Calculated properties

Crystal  Case  Theory  Remark  Result
germanium–niobium neutral-atom pair in isolation  lowest state found, E(AB) − E(A) − E(B)  scalar-relativistic PBE0  not checked against measurements  interatomic potential energy U(r) at r = 1.3 Å 40.27 eV; interatomic potential energy U(r) at r = 1.4 Å 25.52 eV; interatomic potential energy U(r) at r = 1.5 Å 15.85 eV; interatomic potential energy U(r) at r = 1.6 Å 9.403 eV; interatomic potential energy U(r) at r = 1.8 Å 1.940 eV; interatomic potential energy U(r) at r = 2 Å -1.102 eV
rubidium–palladium neutral-atom pair in isolation  lowest state found, E(AB) − E(A) − E(B)  scalar-relativistic Hartree-Fock  not checked against measurements  interatomic potential energy U(r) at r = 2.2 Å 1.141 eV; interatomic potential energy U(r) at r = 2.4 Å 0.471 eV
rhodium–lead neutral-atom pair in isolation  lowest state found, E(AB) − E(A) − E(B)  scalar-relativistic CCSD(T)  not checked against measurements  interatomic potential energy U(r) at r = 0.8 Å 791.5 eV; interatomic potential energy U(r) at r = 0.9 Å 486.1 eV; interatomic potential energy U(r) at r = 1 Å 308.8 eV
an isolated pair of neutral He and Hf atoms  lowest electronic state found, relative to the separate atoms  scalar-relativistic Hartree-Fock  not checked against measurements; lacks spin-orbit coupling, which matters here  interatomic potential energy U(r) at r = 0.6 Å 139.8 eV; interatomic potential energy U(r) at r = 0.7 Å 84.42 eV; interatomic potential energy U(r) at r = 0.8 Å 53.63 eV; interatomic potential energy U(r) at r = 0.9 Å 35.12 eV; interatomic potential energy U(r) at r = 1 Å 23.25 eV; interatomic potential energy U(r) at r = 1.1 Å 15.39 eV
an isolated pair of neutral Na and S atoms  lowest electronic state found, relative to the separate atoms  scalar-relativistic MP2  not checked against measurements  interatomic potential energy U(r) at r = 0.125 Å 9076.0 eV; interatomic potential energy U(r) at r = 0.15 Å 6691.9 eV; interatomic potential energy U(r) at r = 0.2 Å 3941.0 eV; interatomic potential energy U(r) at r = 0.25 Å 2478.6 eV; interatomic potential energy U(r) at r = 0.3 Å 1648.6 eV; interatomic potential energy U(r) at r = 0.35 Å 1156.0 eV
beryllium–zinc neutral-atom pair in isolation  lowest state found, E(AB) − E(A) − E(B)  scalar-relativistic CCSD(T)  not checked against measurements  interatomic potential energy U(r) at r = 1.4 Å 6.796 eV; interatomic potential energy U(r) at r = 1.5 Å 5.040 eV; interatomic potential energy U(r) at r = 1.6 Å 3.692 eV; interatomic potential energy U(r) at r = 1.8 Å 1.879 eV; interatomic potential energy U(r) at r = 2 Å 0.937 eV; interatomic potential energy U(r) at r = 2.4 Å 0.176 eV
zinc–osmium neutral-atom pair in isolation  lowest state found, E(AB) − E(A) − E(B)  scalar-relativistic LDA  not checked against measurements; lacks spin-orbit coupling, which matters here  interatomic potential energy U(r) at r = 1.6 Å 9.181 eV; interatomic potential energy U(r) at r = 1.8 Å 2.708 eV; interatomic potential energy U(r) at r = 2 Å 0.011 eV; interatomic potential energy U(r) at r = 2.2 Å -0.991 eV; interatomic potential energy U(r) at r = 2.4 Å -1.144 eV
calcium–rubidium neutral-atom pair in isolation  lowest state found, E(AB) − E(A) − E(B)  scalar-relativistic PBE0  not checked against measurements  interatomic potential energy U(r) at r = 0.6 Å 771.8 eV; interatomic potential energy U(r) at r = 0.7 Å 486.1 eV; interatomic potential energy U(r) at r = 0.8 Å 318.9 eV; interatomic potential energy U(r) at r = 0.9 Å 211.7 eV; interatomic potential energy U(r) at r = 1 Å 141.8 eV; interatomic potential energy U(r) at r = 1.1 Å 98.44 eV